DFT results

PBEsol+DMFT predicts that TiMnRu2 [P4/mmm] has a largest screened d-shell local moment in the paramagnetic phase of 3.142 μB and a largest instantaneous d-shell moment m_inst of 3.411 μB.
PBEsol+DMFT gives PbMn2Cl6 [P-31m] (-1% strain applied along the [0001] axis) a largest screened d-shell local moment in the paramagnetic phase of 4.850 μB and a largest instantaneous d-shell moment m_inst of 4.865 μB.
PBEsol+DMFT gives LaRu2Si2 [I4/mmm] a largest screened d-shell local moment in the paramagnetic phase of 0.032 μB, a largest instantaneous d-shell moment m_inst of 1.434 μB and a m*/m_band of 1.072.
PBEsol+DMFT gives MnCo2Ge [Fm-3m] a largest screened d-shell local moment in the paramagnetic phase of 3.406 μB and a largest instantaneous d-shell moment m_inst of 3.585 μB.